DFT results

Formula & Case & Theory & Remark & Areal energy density of the domain wall [mJ/m²] & Domain-wall migration barrier for a one-step shift of the whole wall, with O staying in its cation tetrahedron [mJ/m²] & Difference in polarization between the two sides of the wall, O staying in its cation tetrahedron [μC cm⁻²] \\
\hline
(010)-oriented 180° domain boundary in polar orthorhombic HfO$_{2}$, space group Pca2_1 & same tetragonal pattern in both domains, no polar-layer offset, 0% strain along a and +3% along b, both perpendicular to the polarization & r²SCAN & not checked against measurements & 274.5 & 141.1 & 95.7 \\